How well do first-principles methods describe YbAu2Si2 (I4/mmm)?

Lattice constant c: experiment: 10.05 Å (ThCr2Si2 type, X-ray powder diffraction) | calculated: r²SCAN 10.06 Å
Lattice constant a: experiment: 4.287 Å (ThCr2Si2 type, X-ray powder diffraction) | calculated: r²SCAN 4.286 Å